Formula & Space group & System & Theory & Remark & Result \\
\hline
rhombohedral Ga$_7$P$_4$Sb$_3$ & R3m, #160 & - & PET-OMat-S (machine-learned potential) & - & formation energy from the elements -0.22 eV/atom \\
orthorhombic NiPtCuAl & Pmmm, #47 & - & SevenNet-l3i5 (machine-learned potential) & without LO-TO splitting & highest optical phonon frequency at Γ 285 cm^-1 \\
NaLi2AsBr6 & R-3 & - & DFT-PBEsol & - & average volume per atom 26.6 Å^3/atom \\
tetragonal Cu$_2$ZnGeTe$_4$ & I$\bar{4}$, #82 & -1% (001) biaxial strain & DFT-PBEsol & - & frequency of the lowest Γ-point optical mode (negative values denote imaginary frequencies) 52.61 cm^-1 \\